formula; case; theory; remark; result
SiC (polytype 3C, space group F-43m, dopant P, Si-site dopant occupancy 3.7%, concentration 1.8×10²¹ cm⁻³); neutral dopants arranged periodically, fixed undoped r2SCAN cell, without spin-orbit interaction; r2SCAN meta-GGA; not checked against measurements; Fermi energy measured from the bottom of the conduction band 0.701 eV
4H polytype of SiC (P6₃mc) with arsenic substituted for 2.08% of its carbon atoms (1.0×10²¹ dopants per cm³); neutral impurity under periodic boundary conditions, hexagonal-layer site surrounded by 4 Si, site-symmetry group 3m, cell held at the undoped r2SCAN lattice, without spin-orbit coupling; TASK on r2SCAN geometries; "not checked against measurements; another form is close in energy, and other methods may prefer it"; "penetration of the Fermi level into the rigid conduction band of the undoped host filled with as many electrons 0.380 eV; rigid-band density of states at the Fermi level of the undoped host at the same electron concentration 6.1e+21 per eV per cm³"
InGaZnO4:Si (R3m) at a doping concentration of 7.7×10²⁰ cm⁻³ (6.25% of In replaced); gallium and zinc occupying different crystal layers, neutral dopant superlattice, r2SCAN cell parameters of the undoped host, SOC excluded; LAK on r2SCAN geometries; not checked against measurements; EF − E_CBM of the pure host at equal electron concentration with a homogeneous compensating background charge 0.973 eV
heavily tellurium-doped 3C-SiC (F-43m) with 0.926% carbon-site substitution (4.5×10²⁰ cm⁻³); neutral dopants arranged periodically, fixed undoped r2SCAN cell, without spin-orbit interaction; LAK on r2SCAN geometries; not checked against measurements; "penetration of the Fermi level into the rigid conduction band of the undoped host filled with as many electrons 0.455 eV; rigid-band density of states at the Fermi level of the undoped host at the same electron concentration 3.2e+21 per eV per cm³"
Bi-doped SiGe (F-43m, 7.3×10²⁰ cm⁻³, 3.12% of Ge sites substituted); ordered alloy, periodic dopants in charge state q = 0, undoped lattice parameters from r2SCAN, w/o SOC; LAK on r2SCAN geometries; not checked against measurements; EF − E_CBM of the pure host at equal electron concentration with a homogeneous compensating background charge 0.226 eV
crystalline Si3Ge (P-4m2) with 7.5×10²⁰ cm⁻³ of Bi impurities at 6.25% Ge-site occupancy; ordered alloy, periodic dopants in charge state q = 0, undoped lattice parameters from r2SCAN, w/o SOC; r2SCAN meta-GGA; "not checked against measurements; the sampled k-points may miss some valleys"; EF − E_CBM of the pure host at equal electron concentration with a homogeneous compensating background charge 0.397 eV
InGaZnO4:Sn (R3m) at a doping concentration of 7.7×10²⁰ cm⁻³ (6.25% of Ga replaced); gallium and zinc occupying different crystal layers, neutral dopant superlattice, r2SCAN cell parameters of the undoped host, SOC excluded; TASK on r2SCAN geometries; not checked against measurements; EF − E_CBM of the pure host at equal electron concentration with a homogeneous compensating background charge 0.925 eV
R3m InGaZnO4 with 11.1% of the Zn atoms replaced by Ti (1.4×10²¹ cm⁻³); gallium and zinc occupying different crystal layers, neutral dopant superlattice, r2SCAN cell parameters of the undoped host, SOC excluded; TASK on r2SCAN geometries; not checked against measurements; EF − E_CBM of the pure host at equal electron concentration with a homogeneous compensating background charge 1.261 eV
ZnO (hexagonal, P63mc) with 6.25% F occupancy on the O site (2.6×10²¹ cm⁻³); neutral dopants arranged periodically, fixed undoped r2SCAN cell, without spin-orbit interaction; HSE06 on r2SCAN geometries; not checked against measurements; EF − E_CBM of the pure host at equal electron concentration with a homogeneous compensating background charge 1.854 eV
P42/mnm SnO2 with [F_O] = 1.1×10²¹ cm⁻³ (2.08% of O sites); neutral dopants arranged periodically, fixed undoped r2SCAN cell, without spin-orbit interaction; TASK on r2SCAN geometries; not checked against measurements; EF − E_CBM of the pure host at equal electron concentration with a homogeneous compensating background charge 1.215 eV
InGaZnO4 (R3m) with Hf on 25% of the Zn sites (3.1×10²¹ cm⁻³); crystal with Ga and Zn in separate layers, periodic array of neutral dopants, at the undoped r2SCAN lattice, no spin-orbit coupling; TASK on r2SCAN geometries; not checked against measurements; EF − E_CBM of the pure host at equal electron concentration with a homogeneous compensating background charge 2.687 eV
arsenic-doped 4H-SiC (P6_3mc) with [As_C] = 3.8×10²⁰ cm⁻³ (0.781% of that sublattice); neutral impurity under periodic boundary conditions, hexagonal-layer site surrounded by 4 Si, site-symmetry group 3m, cell held at the undoped r2SCAN lattice, without spin-orbit coupling; TASK on r2SCAN geometries; "not checked against measurements; another form is close in energy, and other methods may prefer it"; "penetration of the Fermi level into the rigid conduction band of the undoped host filled with as many electrons 0.245 eV; rigid-band density of states at the Fermi level of the undoped host at the same electron concentration 3e+21 per eV per cm³"
InGaZnO4 (R3m) with Zr on 11.1% of the In sites (1.4×10²¹ cm⁻³); crystal with Ga and Zn in separate layers, periodic array of neutral dopants, at the undoped r2SCAN lattice, no spin-orbit coupling; TASK on r2SCAN geometries; not checked against measurements; EF − E_CBM of the pure host at equal electron concentration with a homogeneous compensating background charge 1.262 eV
P6_3mc ZnO with a substitutional Zr_Zn concentration of 8.8×10²⁰ cm⁻³ (2.08% of Zn sites); neutral dopants arranged periodically, fixed undoped r2SCAN cell, without spin-orbit interaction; HSE06 on r2SCAN geometries; not checked against measurements; "penetration of the Fermi level into the rigid conduction band of the undoped host filled with as many electrons 1.443 eV; rigid-band density of states at the Fermi level of the undoped host at the same electron concentration 2.5e+21 per eV per cm³"
Sb-doped SiGe (F-43m, 8.7×10²⁰ cm⁻³, 3.7% of Si sites substituted); ordered alloy, periodic dopants in charge state q = 0, undoped lattice parameters from r2SCAN, w/o SOC; TASK on r2SCAN geometries; not checked against measurements; Fermi energy measured from the bottom of the conduction band 0.264 eV
R3m InGaZnO4 with 11.1% of the Ga atoms replaced by Nb (1.4×10²¹ cm⁻³); Ga and Zn ordered into separate layers, periodic C1h impurity centers in the neutral charge state, lattice vectors from r2SCAN before doping, SOC off; r2SCAN meta-GGA; "not checked against measurements; another form is close in energy, and other methods may prefer it"; "penetration of the Fermi level into the rigid conduction band of the undoped host filled with as many electrons 1.338 eV; rigid-band density of states at the Fermi level of the undoped host at the same electron concentration 2.1e+21 per eV per cm³"